DFT results

We ran the study of a defect in DD-RSH-CAM (with r²SCAN+rVV10's lattice and size correction) on substitutional Cd on the B site in h-boron nitride (space group P6$_3$/mmc, hexagonal) and found that its donor level below the CBM (DD-RSH-CAM) is 4.76 eV, its DD-RSH-CAM acceptor ionisation energy of the defect, measured from the valence band edge is 3.14 eV and its distance of the deepest charge transition level from the closer band edge, calculated with DD-RSH-CAM is 3.14 eV. When Cr on Si's site in keatite (SiO2) (space group P43212) is calculated with the study of a defect in DD-RSH-CAM (with r²SCAN's lattice and size correction), the donor level below the CBM (DD-RSH-CAM) is 8.72 eV, the DD-RSH-CAM acceptor ionisation energy of the defect, measured from the valence band edge is 5.93 eV and the distance of the deepest charge transition level from the closer band edge, calculated with DD-RSH-CAM is 5.02 eV. When substitutional Ru on the Ta site in Ta$_3$O$_6$N (space group Cm, monoclinic) is calculated with the study of a defect in DD-RSH-CAM (with r²SCAN's lattice and size correction), the donor level below the CBM (DD-RSH-CAM) is 2.77 eV, the DD-RSH-CAM acceptor ionisation energy of the defect, measured from the valence band edge is 1.88 eV and the distance of the deepest charge transition level from the closer band edge, calculated with DD-RSH-CAM is 1.88 eV. We ran the study of a defect in DD-RSH-CAM (with r²SCAN+rVV10's lattice and size correction) on an interstitial F atom in S$_8$O (cyclooctasulfur oxide) (space group Pca2$_1$, orthorhombic) and found that its donor level below the CBM (DD-RSH-CAM) is 2.64 eV, its DD-RSH-CAM acceptor ionisation energy of the defect, measured from the valence band edge is 2.77 eV and its distance of the deepest charge transition level from the closer band edge, calculated with DD-RSH-CAM is 1.80 eV. When an interstitial Cu atom in ordered Mg$_{0.5}$Cd$_{0.5}$SiAs$_2$ (space group I$\bar{4}$, tetragonal) is calculated with a hydrogen-like model (on r²SCAN's band mass) (remark: a hydrogen-like estimate), the donor level below the CBM (DD-RSH-CAM) is 0.03 eV and the distance of the deepest charge transition level from the closer band edge, calculated with DD-RSH-CAM is 0.03 eV. When an interstitial Cu atom in uzonite (tetraarsenic pentasulfide) is calculated with the study of a defect in DD-RSH-CAM (on r²SCAN+rVV10's structures), the donor level below the CBM (DD-RSH-CAM) is 0.35 eV, the DD-RSH-CAM acceptor ionisation energy of the defect, measured from the valence band edge is 2.60 eV and the distance of the deepest charge transition level from the closer band edge, calculated with DD-RSH-CAM is 0.40 eV. When Ge on P's site in PNF2 (space group Cmc21) is calculated with the study of a defect in DD-RSH-CAM (with r²SCAN+rVV10's lattice and size correction), the donor level below the CBM (DD-RSH-CAM) is 9.43 eV, the DD-RSH-CAM acceptor ionisation energy of the defect, measured from the valence band edge is 3.54 eV and the distance of the deepest charge transition level from the closer band edge, calculated with DD-RSH-CAM is 3.54 eV. We ran the study of a defect in DD-RSH-CAM (with r²SCAN's lattice and size correction) on substitutional O on the F site in lanthanum silver fluoride LaAg$_5$F$_8$ (space group I$\bar{4}$m2, tetragonal) and found that its donor level below the CBM (DD-RSH-CAM) is 2.74 eV, its DD-RSH-CAM acceptor ionisation energy of the defect, measured from the valence band edge is 3.52 eV and its distance of the deepest charge transition level from the closer band edge, calculated with DD-RSH-CAM is 2.51 eV. When an interstitial Mg atom in tetragonal cadmium diphosphide is calculated with the study of a defect in DD-RSH-CAM (with r²SCAN's lattice and size correction), the donor level below the CBM (DD-RSH-CAM) is 0.35 eV and the distance of the deepest charge transition level from the closer band edge, calculated with DD-RSH-CAM is 0.74 eV.